Simulation summary

Na–Sb pair (neutral atoms, isolated), lowest-energy state found, separate α and β spatial orbitals by scalar-relativistic r²SCAN -> difference between the numbers of majority- and minority-spin electrons at 1.1 Å 0.00, difference between the numbers of majority- and minority-spin electrons at 1.2 Å 0.00, difference between the numbers of majority- and minority-spin electrons at 1.3 Å 0.00, difference between the numbers of majority- and minority-spin electrons at 1.4 Å 0.00, difference between the numbers of majority- and minority-spin electrons at 1.5 Å 0.00, difference between the numbers of majority- and minority-spin electrons at 1.6 Å 2
reaction Al(CH3CH(CH2)CH3)(Me-amd)* → Al(CH3CH(CH2)CH3)* + Me-amd* on Al-terminated RuAl(100), Me-amd: N,N'-dimethylacetamidinate by harmonic transition-state theory on rev-vdW-DF2 (remark: this method missed its lab check on barriers) -> log10 k_f(200 °C) in s⁻¹ 6.5, log10 k_f(300 °C) in s⁻¹ 7.9, log10 k_f(400 °C) in s⁻¹ 8.9
a-Al₃Zr, liquid-quenched by r²SCAN on PBEsol geometries (remark: a learned potential made the glass) -> density of states at the Fermi energy N(E_F) 0.43 states/(eV atom), energy above the I4/mmm crystal 0.251 eV/atom
bare Mo(110) versus amorphous Si₃N₄ with 4.3 NH₂ and 4.3 NH per nm², initial uptake of MoCl5 after the inhibitor 1-octanethiol (100 Pa; a full layer wherever it stays), p_precursor = 10 Pa by transition-state theory on rev-vdW-DF2//r²SCAN+rVV10 (no better than guessing on published processes) (remark: this method missed its lab check on sticking probabilities; first steps on ideal surfaces, not a film's selectivity; one patch of a glass that a learned potential made; the slab has a lower form; this approach missed its lab check on selectivity; uptake on Mo(110) is rough; uptake on Si3N4 may be too high) -> orders of magnitude by which uptake on Mo(110) is faster than on Si₃N₄ at 250 °C -27.1, orders of magnitude by which uptake on Mo(110) is faster than on Si₃N₄ at 400 °C -21.6
Cu (Fm-3m), W-H pair (W on Cu's site and interstitial H), 108-site supercell, 1.81 Å apart, sharing 3 host neighbours, H beside 3 Cu by DFT (r2SCAN) (remark: not checked against measurements; may not be converged with the k-mesh) -> binding energy E_b (positive values indicate an attractive interaction) -0.012 eV
CuAu-I ordered GaInAs₂, migration of the N(As)–v(As) pair, an ordered alloy, path: the lowest for long-range travel along one line, charge +1 by DFT (r2SCAN) (remark: not checked against measurements) -> activation energy for migration 2.47 eV
(101)-oriented α-cristobalite SiO₂ with a single-silanol surface concentration of 4.9 × 10¹⁴ cm⁻², C atom (in C4H11NSi; bonded to 3 H and C; one of 2 alike) of the adsorbed product of the step O-SiH2(NEt2)* + H → O-SiH(NEt2)* + H2 (earlier: SiH2(NEt2)2 binds at O-H and loses NEt2 as HNEt2), adsorbate coverage of 0.61 per nm² by PBEsol ΔSCF on r²SCAN+rVV10 geometries (remark: not checked against measurements; the product may have lower forms) -> core-level C 1s binding-energy shift (relative to C bonded to 3 H and C in gaseous SiH2(NEt2)2) 0.10 eV
adsorbate-free CoSi₂(111) cut to expose an intact Si-Co-Si sandwich layer, B atom (in B2H5; bonded to 4 H and B) of reacted B2H6 (split into B2H5 (on Co and Si) and H (on Co)), adsorbate coverage of 0.91 per nm² by r²SCAN+rVV10 (remark: other products may be lower) -> shortest B-H bond distance 1.19 Å, largest bond length d(B–H) 1.33 Å, B–B bond length 1.74 Å, vertical offset Δz from the highest non-H atom of the pre-adsorption surface 3.2 Å